Computed values

[r2SCAN+rVV10] monoclinic Cs2MgO6Te2 (C2): E_f = -1.73 eV/atom
[r2SCAN] alpha-BiLi, no spin: density = 7.50 g cm⁻³, cohesive energy of the solid = 2.33 eV/atom, DOS at EF = 0.31 per eV per atom [lab value: BiLi (tetragonal, P4/mmm): density = 7.43 g/cm³ (X-ray)]
[LDA against the same mixture] orthorhombic Cu2GeSe4Sr (Ama2), compare: mixture: ΔE_LDA vs. competing-phase mixture = 10 meV/atom
[r2SCAN] tetragonal AuH2Ti2 (I4/mmm): density = 8.85 g cm⁻³, energy above the convex hull of competing phases = 39 meV/atom, DOS at EF = 0.54 per eV per atom
[r2SCAN] tetragonal CoIr5OsRe (P4/nmm): G-modulus = 210 GPa, Young's modulus E = 525 GPa
[HSE06] monoclinic Fe8O16Si3 (Pm): atomic volume = 10.2 Å3/atom
[r2SCAN] Cs2Au3TlAs2 (R-3m): electronic dielectric permittivity εel (r2SCAN meta-GGA) = 10.38
[r2SCAN+rVV10] monoclinic GdI2 (P2/c): atomic volume = 36.7 Å3/atom
[r2SCAN] monoclinic Cd2Co6Th3Y8 (Cm): largest atomic magnetic moment = 1.30 μ_B, μ0M = 0.02 T, magnitude of the spin polarisation P at the Fermi energy = 1 %, E(lowest non-FM order) − E(FM) = -22 meV per magnetic atom
[r2SCAN+U+rVV10] tetragonal BrCl4K2Ni (P4/mmm): density = 2.68 g cm⁻³
[r2SCAN] hexagonal N2VW (P63/mmc), no spin: atomic volume = 9.4 Å3/atom
[r2SCAN+rVV10] tetragonal GeNa2O4Zn (I-4): G-modulus = 25 GPa, Young's modulus E = 67 GPa
[r2SCAN] rhombohedral Be11Fe6Gd2 (R-3m): G-modulus = 72 GPa, Young's modulus E = 177 GPa
[r2SCAN+U] tetragonal Ba2Co2O5 (I4/mmm): atomic volume = 14.2 Å3/atom
[r2SCAN] cubic Co4TiZr3 (Im-3m): magnetization M = 0.48 μ_B/atom
[r2SCAN] hexagonal AgAsYb (P-62m): atomic volume = 20.9 Å3/atom